Simulation summary

formula & space group & method & result \\
\hline
Ba2(ClO2)4·7H2O & C2/c & r2SCAN + spin-orbit coupling & valence spin splitting 0.00 meV; valence spin splitting coefficient α 0.00 eV Å; conduction spin splitting 0.00 meV; conduction spin splitting coefficient α 0.00 eV Å \\
NbO12P2SSc & Cc & r2SCAN + spin-orbit coupling & valence spin splitting 0.00 meV; conduction spin splitting 0.00 meV \\
AgAuF3 & P2_1/c & r2SCAN + spin-orbit coupling & valence spin splitting 0.00 meV; valence spin splitting coefficient α 0.00 eV Å; conduction spin splitting 0.00 meV; conduction spin splitting coefficient α 0.00 eV Å \\
Fr3Rb5H8 & R-3m & r2SCAN + spin-orbit coupling & valence spin splitting 0.00 meV; valence spin splitting coefficient α 0.00 eV Å; conduction spin splitting 0.00 meV; conduction spin splitting coefficient α 0.00 eV Å \\
HNpO6Sr2 & P1 & r2SCAN + spin-orbit coupling & valence spin splitting 160 meV; conduction spin splitting 33 meV; conduction spin splitting coefficient α 0.10 eV Å \\
ordered CuAlTe0.5S1.5 & C2 & r2SCAN + spin-orbit coupling & valence spin splitting 3 meV; valence spin splitting coefficient α 0.13 eV Å; conduction spin splitting 0.00 meV; conduction spin splitting coefficient α 0.06 eV Å \\
Br2CdSSn & Cmcm & r2SCAN + spin-orbit coupling & valence spin splitting 0.00 meV; valence spin splitting coefficient α 0.00 eV Å; conduction spin splitting 0.00 meV; conduction spin splitting coefficient α 0.00 eV Å \\
I6Tl3Y & C2 & r2SCAN + spin-orbit coupling & valence spin splitting 19 meV; valence spin splitting coefficient α 0.28 eV Å; conduction spin splitting 0.00 meV; conduction spin splitting coefficient α 0.11 eV Å \\